Simulation summary

Ag3In (I4/mmm) | DFT-PBEsol | DOS near EF (about ±0.2 eV) 0.290 states/eV per atom | mean Fermi velocity ⟨vF⟩ 12.69 10⁵ m/s